DFT results

GaN (hexagonal, P63mc) with 2.78% Sn occupancy on the N site (1.2×10²¹ cm⁻³), periodic array of neutral dopants, at the undoped r2SCAN lattice, no spin-orbit coupling / HSE06 on r2SCAN geometries (remark: not checked against measurements) / calculated mean energy of the second-lowest minority-spin Sn p level in the gap (above the valence band edge): 2.57 eV / calculated bottom of the second-lowest minority-spin Sn p level in the gap (above the valence band edge): 2.48 eV / calculated top of the second-lowest minority-spin Sn p level in the gap (above the valence band edge): 2.71 eV / filling of the second-lowest minority-spin Sn p level in the gap: 20 % / share on Sn of the second-lowest minority-spin Sn p level in the gap: 35 %